Calculated properties

crystal & case & functional & remark & quadrupole coupling C_Q of ¹⁷O [MHz] \\
\hline
low-density a-InGaZnO4 model with ρ = 5.24 g·cm⁻³ & O atom (bonded to 3 In at 2.15 to 2.17 Å), quenched sample no. 7, free of defects & LAK on r²SCAN geometries & such values missed their lab check; a learned potential made the glass & 4.54 \\